Simulation summary

Cu2FeSc3O7 [R3m] by HSE06 hybrid DFT → calculated band gap 2.12 eV
S2 Sr1 Zn1 [Pnma] by r2SCAN meta-GGA → bulk modulus 56 GPa
TlBiSe2 (thallium bismuth selenide) [R-3m], (0001) slab by r2SCAN+rVV10 → surface energy 0.34 J/m2
Ni2MoS5 [P63/mmc] by r2SCAN+rVV10 → density 4.72 g/cm³, energy above competing phases 248 meV/atom, cohesive energy 4.33 eV/atom, states at Fermi level 0.45 per eV per atom